First-principles data

Ga4AlIn3P8 [Pm] / DFT (PBEsol) / formation energy referenced to the Pm phases of GaAlP2 and GaInP2: 1.468 meV atom⁻¹